Calculated properties

Within DFT-PBEsol, Al2InP3 [P6322] (ε_biax = -3.6% in the (10-10) plane) is found to have an atomic volume of 17 Å^3/atom.